SevenNet-0 (machine-learned potential) gives ZnGe2O5 (No. 2) a VRH shear modulus G of 50.08 GPa, a Hill-averaged Young's modulus of 128.0 GPa, a Poisson's ratio from the Hill-averaged bulk and shear moduli of 0.278, a longitudinal sound velocity vl (polycrystalline) of 5.471 km s⁻¹, a transverse sound velocity vt of the polycrystalline aggregate of 3.034 km s⁻¹ and a θD from the mean sound velocity of 451.2 K.